Computed values

When Nb on Zr's site next to Y on Zr's site in monoclinic ZrO2 [P21/c] (charge +1, spin 1/2, about C1 symmetry, nucleus: O with 1 Nb at 1.89 Å, 1 Zr at 2.23 Å and 1 Y at 2.24 Å, 2.86 Å from the atom with the most spin) is calculated with r²SCAN on HSE06 geometries, the ¹⁷O CQ is -0.60 MHz and the spin-up minus spin-down electron count in the atom's Voronoi cell is 0.034 electrons.

When the Ge-Ge pair (GeLa–GeLa) in hexagonal lanthanum(III) oxide [#164] (charge -1, spin 1/2, about C1 symmetry, nucleus: O with 1 Ge at 1.82 Å and 3 La at 2.55 to 2.63 Å, 1.82 Å from the atom with the most spin) is calculated with r²SCAN on HSE06 geometries (remark: this charge is never the stable one), the ¹⁷O CQ is -4.80 MHz and the spin-up minus spin-down electron count in the atom's Voronoi cell is 0.093 electrons.